Simulation summary

compound; space group; system; theory; closest silicon–arsenic distance, charge state -1 [Å]; off-centre displacement of the Si atom at charge -1 [Å]
ordered In0.25Al0.75As; P-43m; point defect Si(In), chemically ordered alloy; DFT (r2SCAN); 2.41; 1.36